Mo(CO)6 adsorbed on a full inhibitor layer of methanesulfonic acid (bound by MeSO3H → CH3SO3* + ½ H2; 5.6 per nm²), less one molecule per cell, on clean TiN(100) surface (1.78 nm² cell, gas at 10 Pa) was studied in transition-state theory on rev-vdW-DF2//r²SCAN+rVV10 (remark: not checked against measurements; with estimated vibrations), where its log10 of the equilibrium fractional coverage by the intact molecule, ignoring reactions (250 °C) equals -6.9.
The reaction O-H* + Hf(NMe2)4 → O-Hf(NMe2)3* + HNMe2 (Hf(NMe2)4 = tetrakis(dimethylamido)hafnium) at a full inhibitor layer of aniline (bound by aniline + OH* → C6H6N* + H2O; 4.6 per nm²), less one molecule per cell, on hydroxyl-covered (-111) face of monoclinic-phase HfO2 with 2.3 singly coordinated and 2.3 bridging OH species per nm² (1.31 nm² cell, gas at 10 Pa) was studied in transition-state theory on HSE06-D3(BJ)//r²SCAN+rVV10 (remark: not checked against measurements; a higher saddle may lie on the way; from a constrained structure, not a true saddle; with estimated vibrations), where its Arrhenius activation energy of the reaction from the adsorbed state (250 °C) equals 3.71 eV, its log10 of the rate constant of the reaction from the adsorbed state in s⁻¹ (250 °C) equals -29.2 and its log10 of the reaction probability per collision (250 °C) equals -41.6.
The reaction Ru(acac)2(CO)2 → Ru(acac)(CO)2* + acac* (Ru(acac)2(CO)2 = bis(acetylacetonato)dicarbonylruthenium) on bare (111) face of copper (1.48 nm² cell, gas at 10 Pa) was studied in transition-state theory on r²SCAN+rVV10 (remark: this method missed its lab check on sticking probabilities; a higher saddle may lie on the way), where its log10 of the reverse rate constant in s⁻¹ (250 °C) equals 8.3.
The reaction N-H* + HfCl4 → N-HfCl3* + HCl at a full inhibitor layer of pinacolborane (bound by HBpin + H* → BC6H12O2* + H2; 1.7 per nm²) on amorphous Si3N4 with surface densities of 4.3 NH2 and 4.3 NH per nm² (1.16 nm² cell) was studied in r²SCAN+rVV10 (remark: not checked against measurements; its edge-sharing tetrahedra may be unusually reactive; one patch of a glass that a learned potential made; the slab has a lower form), where its reaction energy (from the separated reactants to the adsorbed products) equals -0.64 eV.